With r2SCAN shifted to the HSE06 gap, we obtain for monoclinic BaTa(BF4)F6 [P2/c, no. 13] an onset of direct absorption at 1 per μm of 8.34 eV, a calculated onset above band gap of 0.09 eV, an onset of direct absorption at 10 per μm of 8.90 eV, a direct absorption at 589 nm of 0.00 per μm and an efficiency of an ideal solar cell 0.5 μm thick by direct absorption of 0.0 %.
With r2SCAN+rVV10 shifted to the HSE06 gap, we obtain for tetragonal ordered MgTe0.2Se0.8 [I-4m2, no. 119] an onset of direct absorption at 1 per μm of 3.42 eV, a calculated onset above band gap of 0.61 eV, an onset of direct absorption at 10 per μm of 4.51 eV, a direct absorption at 589 nm of 0.00 per μm and an efficiency of an ideal solar cell 0.5 μm thick by direct absorption of 2.5 %.
Calculations on rhombohedral Sr3Al2(SeO3)6 [R-3c, no. 167] with r2SCAN shifted to the HSE06 gap yield an onset of direct absorption at 1 per μm of 5.62 eV, a calculated onset above band gap of 0.24 eV, an onset of direct absorption at 10 per μm of 5.88 eV, a direct absorption at 589 nm of 0.00 per μm and an efficiency of an ideal solar cell 0.5 μm thick by direct absorption of 0.0 %.
With r2SCAN+U shifted to the HSE06 gap, we obtain for monoclinic KUGeO5 [C2/c, no. 15] an onset of direct absorption at 1 per μm of 5.17 eV, a calculated onset above band gap of 1.29 eV, an onset of direct absorption at 10 per μm of 5.47 eV, a direct absorption at 589 nm of 0.00 per μm and an efficiency of an ideal solar cell 0.5 μm thick by direct absorption of 0.0 %.
Calculations on RbAgYBr5 [C2/c] with r2SCAN+rVV10 shifted to the HSE06 gap yield an onset of direct absorption at 1 per μm of 4.48 eV, a calculated onset above band gap of 0.23 eV, an onset of direct absorption at 10 per μm of 4.80 eV, a direct absorption at 589 nm of 0.00 per μm and an efficiency of an ideal solar cell 0.5 μm thick by direct absorption of 0.0 %.
With r2SCAN+U shifted to the HSE06 gap, we obtain for CsRb2MoF6 [P21/c] an onset of direct absorption at 1 per μm of 6.36 eV, a calculated onset above band gap of 2.51 eV, an onset of direct absorption at 10 per μm of 8.24 eV, a direct absorption at 589 nm of 0.00 per μm and an efficiency of an ideal solar cell 0.5 μm thick by direct absorption of 0.0 %.
With r2SCAN shifted to the HSE06 gap, we obtain for RbClO2 [Cmcm] an onset of direct absorption at 1 per μm of 4.98 eV, a calculated onset above band gap of 0.75 eV, an onset of direct absorption at 10 per μm of 6.78 eV, a direct absorption at 589 nm of 0.00 per μm and an efficiency of an ideal solar cell 0.5 μm thick by direct absorption of 0.0 %.
Calculations on monoclinic Sr3(BO3)2 [C2/m, no. 12] with r2SCAN shifted to the HSE06 gap yield an onset of direct absorption at 1 per μm of 6.43 eV, a calculated onset above band gap of 1.29 eV, an onset of direct absorption at 10 per μm of 7.21 eV, a direct absorption at 589 nm of 0.00 per μm and an efficiency of an ideal solar cell 0.5 μm thick by direct absorption of 0.0 %.
Calculations on SrCa2PuO6 [R3] with r2SCAN shifted to the HSE06 gap yield an onset of direct absorption at 1 per μm of 2.79 eV, a calculated onset above band gap of 0.03 eV, an onset of direct absorption at 10 per μm of 4.19 eV, a direct absorption at 589 nm of 0.00 per μm and an efficiency of an ideal solar cell 0.5 μm thick by direct absorption of 3.1 %.
With r2SCAN+rVV10 shifted to the HSE06 gap, we obtain for C20H22O4 [C2] an onset of direct absorption at 1 per μm of 3.05 eV, a calculated onset above band gap of 0.18 eV, an onset of direct absorption at 10 per μm of 3.93 eV, a direct absorption at 589 nm of 0.00 per μm and an efficiency of an ideal solar cell 0.5 μm thick by direct absorption of 4.6 %.
With r2SCAN+rVV10 shifted to the HSE06 gap, we obtain for C16H24CoN6O12 [P-1] an onset of direct absorption at 1 per μm of 3.91 eV, a calculated onset above band gap of 0.09 eV, an onset of direct absorption at 10 per μm of 5.46 eV, a direct absorption at 589 nm of 0.00 per μm and an efficiency of an ideal solar cell 0.5 μm thick by direct absorption of 0.1 %.
With r2SCAN+rVV10 shifted to the HSE06 gap, we obtain for rhombohedral cesium strontium chloride (Cs6SrCl8) [R-3, no. 148] an onset of direct absorption at 1 per μm of 6.18 eV, a calculated onset above band gap of 0.08 eV, an onset of direct absorption at 10 per μm of 6.75 eV, a direct absorption at 589 nm of 0.00 per μm and an efficiency of an ideal solar cell 0.5 μm thick by direct absorption of 0.0 %.
With r2SCAN shifted to the HSE06 gap, we obtain for trigonal rubidium plutonium niobium oxide (Rb3PuNb2O8) [P-3m1, no. 164] an onset of direct absorption at 1 per μm of 3.36 eV, a calculated onset above band gap of 0.24 eV, an onset of direct absorption at 10 per μm of 4.38 eV, a direct absorption at 589 nm of 0.00 per μm and an efficiency of an ideal solar cell 0.5 μm thick by direct absorption of 1.1 %.
Calculations on triclinic C14H18N2O4S [P-1, no. 2] with r2SCAN+rVV10 shifted to the HSE06 gap yield an onset of direct absorption at 1 per μm of 4.05 eV, a calculated onset above band gap of 0.06 eV, an onset of direct absorption at 10 per μm of 4.12 eV, a direct absorption at 589 nm of 0.00 per μm and an efficiency of an ideal solar cell 0.5 μm thick by direct absorption of 0.0 %.
Calculations on triclinic C14H10BrNS [P-1, no. 2] with r2SCAN+rVV10 shifted to the HSE06 gap yield an onset of direct absorption at 1 per μm of 4.25 eV, a calculated onset above band gap of 0.03 eV, an onset of direct absorption at 10 per μm of 4.32 eV, a direct absorption at 589 nm of 0.00 per μm and an efficiency of an ideal solar cell 0.5 μm thick by direct absorption of 0.0 %.
Calculations on triclinic C9H8MnO8 [P-1, no. 2] with r2SCAN+rVV10 shifted to the HSE06 gap yield an onset of direct absorption at 1 per μm of 3.57 eV, a calculated onset above band gap of 0.02 eV, an onset of direct absorption at 10 per μm of 3.60 eV, a direct absorption at 589 nm of 0.00 per μm and an efficiency of an ideal solar cell 0.5 μm thick by direct absorption of 1.0 %.
Calculations on trigonal (NH4)2SnF6 [P-3m1, no. 164] with r2SCAN+rVV10 shifted to the HSE06 gap yield an onset of direct absorption at 1 per μm of 8.05 eV, a calculated onset above band gap of 0.20 eV, an onset of direct absorption at 10 per μm of 8.43 eV, a direct absorption at 589 nm of 0.00 per μm and an efficiency of an ideal solar cell 0.5 μm thick by direct absorption of 0.0 %.
With r2SCAN shifted to the HSE06 gap, we obtain for monoclinic ordered RbSr0.5Ca0.5F3 [P21/c, no. 14] an onset of direct absorption at 1 per μm of 8.63 eV, a calculated onset above band gap of 0.08 eV, an onset of direct absorption at 10 per μm of 9.42 eV, a direct absorption at 589 nm of 0.00 per μm and an efficiency of an ideal solar cell 0.5 μm thick by direct absorption of 0.0 %.
Calculations on C11H19NO5 [P21] with r2SCAN+rVV10 shifted to the HSE06 gap yield an onset of direct absorption at 1 per μm of 6.43 eV, a calculated onset above band gap of 0.05 eV, an onset of direct absorption at 10 per μm of 6.79 eV, a direct absorption at 589 nm of 0.00 per μm and an efficiency of an ideal solar cell 0.5 μm thick by direct absorption of 0.0 %.
With r2SCAN+rVV10 shifted to the HSE06 gap, we obtain for tetragonal Rb5Br4F [I4, no. 79] an onset of direct absorption at 1 per μm of 5.51 eV, a calculated onset above band gap of 0.03 eV, an onset of direct absorption at 10 per μm of 6.50 eV, a direct absorption at 589 nm of 0.00 per μm and an efficiency of an ideal solar cell 0.5 μm thick by direct absorption of 0.0 %.
Calculations on NH4Ho(SO4)2·H2O [P21/c] with r2SCAN shifted to the HSE06 gap (remark: 4f levels left out) yield an onset of direct absorption at 1 per μm of 7.99 eV, a calculated onset above band gap of 0.40 eV, an onset of direct absorption at 10 per μm of 8.42 eV, a direct absorption at 589 nm of 0.00 per μm and an efficiency of an ideal solar cell 0.5 μm thick by direct absorption of 0.0 %.
Calculations on rhombohedral C18H24FeN14O6 [R-3, no. 148] with r2SCAN+rVV10 shifted to the HSE06 gap yield an onset of direct absorption at 1 per μm of 3.16 eV, a calculated onset above band gap of 0.02 eV, an onset of direct absorption at 10 per μm of 4.49 eV, a direct absorption at 589 nm of 0.00 per μm and an efficiency of an ideal solar cell 0.5 μm thick by direct absorption of 0.7 %.
With r2SCAN shifted to the HSE06 gap, we obtain for monoclinic sodium barium copper oxide (NaBaCuO2) [P2/c, no. 13] an onset of direct absorption at 1 per μm of 4.05 eV, a calculated onset above band gap of 0.33 eV, an onset of direct absorption at 10 per μm of 4.58 eV, a direct absorption at 589 nm of 0.00 per μm and an efficiency of an ideal solar cell 0.5 μm thick by direct absorption of 0.0 %.
With r2SCAN shifted to the HSE06 gap + SOC, we obtain for XeF3 [P21/c] an onset of direct absorption at 1 per μm of 4.42 eV, a calculated onset above band gap of 0.10 eV, an onset of direct absorption at 10 per μm of 5.90 eV, a direct absorption at 589 nm of 0.00 per μm and an efficiency of an ideal solar cell 0.5 μm thick by direct absorption of 0.0 %.